Calculated properties

Calculations on InTi5Se2S6 [C2/m] with r²SCAN yield an elastic tensor component C46 of 8.3 GPa. Calculations on Ba2CoReO6 [Fm-3m] with r2SCAN+U yield an elastic tensor component C11 of 195 GPa, an elastic tensor component C12 of 114 GPa and an elastic tensor component C44 of 85.2 GPa. With r²SCAN, we obtain for LiTa3O8 [C2/c, #15] an elastic tensor component C11 of 202 GPa, an elastic tensor component C12 of 81.8 GPa, an elastic tensor component C13 of 83.2 GPa, an elastic tensor component C22 of 195 GPa, an elastic tensor component C23 of 65.6 GPa and an elastic tensor component C33 of 229 GPa. With r²SCAN, we obtain for SrMg3Ag2 [P6/mmm] an elastic tensor component C11 of 62.2 GPa, an elastic tensor component C12 of 24.6 GPa, an elastic tensor component C13 of 35.2 GPa, an elastic tensor component C33 of 79.0 GPa and an elastic tensor component C44 of 25.8 GPa.